Within HSE06, the (100) surface of germanium-III (8.9-Å-thick slab passivated with hydrogen) is found to have an ionization energy of 5.27 eV.
The (100) surface of BaI$_{4}$ (barium iodide) (P$\bar{1}$, triclinic) (d$_{slab}$ = 23.0 Å) was studied in r²SCAN, where its ionization energy equals 6.25 eV.
Within HSE12, the (11$\bar{2}$0) surface of silver(I) chloride (R3m, rhombohedral) (d$_{slab}$ = 6.3 Å) is found to have an ionization energy of 7.66 eV. Measurements on AgCl (Fm-3m) find an ionisation energy of 6 eV (photoemission threshold).
Within HSE06, the (100) surface of MgCd$_{2}$S$_{3}$ (magnesium cadmium sulfide) (Cmc2$_{1}$, orthorhombic) (d$_{slab}$ = 12.2 Å) is found to have an ionization energy of 6.96 eV.
The (11-20) surface of Rb2LiCoCl6 (P-3m1) (13.7 Å film) was studied in PBEsol, where its ionization energy equals 5.68 eV.
Within rVV10, a sheet of Ge4SSe2Te (Pm) (3 layers) (remark: doubtful) is found to have an ionization energy of 4.51 eV.
Within r²SCAN, the (010) surface of indium(III) sulfide (P2$_{1}$/m, monoclinic) (d$_{slab}$ = 13.6 Å) is found to have an ionization energy of 6.11 eV.
Within HSE06, the (101) surface of La$_{2}$PdO$_{2}$ (lanthanum palladium oxide) (I4/mmm, tetragonal) (d$_{slab}$ = 11.3 Å) is found to have an ionization energy of 2.00 eV.
The (11-20) surface of CsLuTe2 (P63/mmc) (6.6 Å film) was studied in HSE06, where its ionization energy equals 4.25 eV.
A sheet of WMoS3Se (C2/m) (1 layer) was studied in rVV10 (remark: doubtful), where its ionization energy equals 5.57 eV.
Within LDA, the (101) surface of Cs2TeCl4I2 (I4/mmm) (18.8 Å film) is found to have an ionization energy of 6.05 eV.
Within r²SCAN, a (110)-oriented film of Mg$_{2}$Sc$_{2}$MnS$_{6}$ (magnesium scandium manganese sulfide) (about 10 Å thick, orientation given in the ordered crystal's axes, with oxygen in place of the outermost sulfur) is found to have an ionization energy of 4.21 eV.
The (110) surface of Al2PSb (I-42d) (10.3 Å film) was studied in BEEF-vdW, where its ionization energy equals 5.49 eV.
The (110) surface of calcium molybdate (I4$_{1}$/amd, tetragonal) (d$_{slab}$ = 5.2 Å) was studied in MS1, where its ionization energy equals 7.75 eV.
Within HSE06, the (100) surface of AuInTe2 (P21) (13.7 Å film) is found to have an ionization energy of 5.49 eV.
An ultrathin sheet of SbSeCl (P6$_{3}$mc, hexagonal) (2L) was studied in GAM (remark: doubtful), where its ionization energy equals 6.59 eV.
Within PBEsol, the (001) surface of scheelite-type rubidium perrhenate (d$_{slab}$ = 6.5 Å) is found to have an ionization energy of 7.45 eV.
Within HSE12, a Zn-for-Ga substitution (next to 1 In, 2 S and 1 Se) in a sheet of In$_{3}$Ga$_{3}$SSe$_{5}$ (1 out of 9) (remark: doubtful) is found to have an ionization energy of 6.39 eV.
Pb2HfRuO6(100) surface (No. 87) (thickness t = 11.3 Å) was studied in HSE06 (remark: doubtful: the cell may not be fully relaxed), where its ionization energy equals 5.46 eV.
Within r²SCAN+D3(BJ)-ATM, the (11$\bar{2}$0) surface of K$_{2}$Na$_{2}$HgAs$_{2}$ (potassium sodium mercury arsenide) (R$\bar{3}$m, rhombohedral) (d$_{slab}$ = 10.6 Å) is found to have an ionization energy of 3.25 eV.
Within r²SCAN+SOC, the (100) surface of BaS3 (Aea2) (3.4 Å film) is found to have an ionization energy of 4.28 eV.
The (11$\bar{2}$0) surface of CdZn$_{2}$S$_{2}$Te (P3m1, trigonal) (d$_{slab}$ = 8.1 Å) was studied in WC, where its ionization energy equals 5.46 eV.
Within AM05, the (010) surface of Hg2Zn3S2Te3 (Imm2) (6.4 Å film) is found to have an ionization energy of 4.61 eV.
Within HSE06, the (100) surface of Cu$_{2}$SiSe$_{3}$ (Cmc2$_{1}$, orthorhombic) (d$_{slab}$ = 11.5 Å) is found to have an ionization energy of 5.53 eV.